Computed values

According to r²SCAN, Y2NiZn [#11] has an elastic constant (C11) of 89.7 GPa, an elastic constant (C12) of 64.4 GPa, an elastic constant (C13) of 56.4 GPa, an elastic constant (C22) of 101 GPa, an elastic constant (C23) of 58.2 GPa and an elastic constant (C33) of 69.2 GPa.

According to r2SCAN+rVV10, OsHBrCl6 [#1] has an energy above hull of 82 meV/atom, a cohesive energy of 2.76 eV/atom, a density of 3.47 g/cm³ and a formation energy with spin-orbit coupling of -0.510 eV/atom.

According to r²SCAN, Ba2CaPd9 [#166] has a volume of 20 Å³/atom.

At the r2SCAN+U level, AgCuFeO4 [C2/m] shows a bulk modulus of 114 GPa.